First-principles data

Task: estimate the r²SCAN result for sulfur-site chlorine (ClS) in a sheet of TiS2 (titanium sulfide) (on 1 of 24 sublattice sites).
Answer: cell length a 3.425 Å, vertical distance between the top and bottom atoms 2.869 Å, mean dopant-site bond length (CN = 3) 2.589 Å and ΔA_atom/A_atom 0.015 %

Task: estimate the MACE-MPA-0 (machine-learned potential) result for the Ti-Nb-Co compound Ti5NbCo6 in Immm, no. 71.
Answer: K_0 163 GPa